Calculated properties

According to harmonic transition-state theory on optB88-vdW//rev-vdW-DF2, the surface reaction CH3OH_ads → CH3O_ads + H_ads on Rh(111) with 3.0 × 10¹⁴ cm⁻² of preadsorbed PF3 (simulation cell of 1.01 nm² in the surface plane) (remark: the same calculation in rev-vdW-DF2 missed its lab check on clean surfaces' barriers) has a log10(kf/s⁻¹) at 200 °C of 5.3, a log10(kf/s⁻¹) at 300 °C of 6.6, a log10(kf/s⁻¹) at 400 °C of 7.6 and a log10(k_rev/s⁻¹) at 300 °C, per site at unit coverages of 5.8.
At the harmonic transition-state theory on r2SCAN+rVV10//rev-vdW-DF2 level, the elementary step CHC* + * → C2* + H* on Ir(100) (remark: the same calculation in rev-vdW-DF2 missed its lab check on barriers) shows a log10(kf/s⁻¹) at 200 °C of -0.4, a log10(kf/s⁻¹) at 300 °C of 2.0, a log10(kf/s⁻¹) at 400 °C of 3.7 and a log10(k_rev/s⁻¹) at 300 °C, per site at unit coverages of 7.1.
According to harmonic transition-state theory on RPBE//rev-vdW-DF2, the ALD surface step NH3* + F* → NH2* + HF* on Ru(0001) with 11.8 nm⁻² of preadsorbed F (simulation cell of 1.02 nm² in the surface plane) has a log10 of the site-normalized forward rate constant in s⁻¹ at unit coverages, 200 °C of -3.0, a log10 of the site-normalized forward rate constant in s⁻¹ at unit coverages, 300 °C of -0.3 and a log10 of the site-normalized forward rate constant in s⁻¹ at unit coverages, 400 °C of 1.7.
At the harmonic transition-state theory on RPBE//rev-vdW-DF2 level, Si2H6* → SiH3SiH2* + H* on acac-precovered Mo(110) (2.3 acac/nm²) (1.75 nm² cell, acac: acetylacetonate) (remark: it may split as it lands; the layer has a lower arrangement that the search missed; further bonds break past the saddle) shows a log10(kf/s⁻¹) at 200 °C of 13.0, a log10(kf/s⁻¹) at 300 °C of 13.0 and a log10(kf/s⁻¹) at 400 °C of 13.1.